First-principles data

With PBEsol, we obtain for O at the bcc W Σ9 (114)[1$\bar{1}$0] symmetric tilt GB (one solute atom per 0.85 nm²) (remark: the same calculation in r2SCAN missed its lab check) a ΔE$_{seg}$ for the lowest-energy segregation site, bulk W interstitial reference (negative = attractive) of -2.97 eV.